## WV4C4 [I4/m, #87]
HSE06 results
minimum optical phonon frequency ω_min at the Γ point (imaginary modes negative): 108.0 cm^-1

## Al2AgCuC2O2Cl8 [P1, #1], -0.75% uniaxial strain along [010]
r2SCAN+D3(BJ) results
minimum optical phonon frequency ω_min at the Γ point (imaginary modes negative): 28.35 cm^-1

## Zn5S4Te [P3m1]
MACE-MPA-0 (machine-learned potential) results
minimum optical phonon frequency ω_min at the Γ point (imaginary modes negative): 21.29 cm^-1

## Hg2LiBSe4 [I-4, #82], +3% biaxial strain in the (001) plane
PET-MAD-S 1.6 (machine-learned potential) results
minimum optical phonon frequency ω_min at the Γ point (imaginary modes negative): 33.99 cm^-1